Calculations on NiSi2 (Fm-3m, cubic) with GFN1-xTB (tight binding) (remark: without LO-TO splitting) yield a highest phonon wavenumber at q = 0 (without LO–TO splitting) of 184 cm⁻¹.
With GGA-PBE, we obtain for HfTiZr2O8 (I-42m, tetragonal) (-1.5% (110) biaxial strain) (remark: without LO-TO splitting) a highest phonon wavenumber at q = 0 (without LO–TO splitting) of 727 cm⁻¹.
With r²SCAN, we obtain for Sc4GaN5 (I4/mmm) (remark: without LO-TO splitting) a highest phonon wavenumber at q = 0 (without LO–TO splitting) of 724 cm⁻¹.
Calculations on YSc2InN4 (P4mm, tetragonal) with r²SCAN (remark: without LO-TO splitting) yield a highest phonon wavenumber at q = 0 (without LO–TO splitting) of 622 cm⁻¹.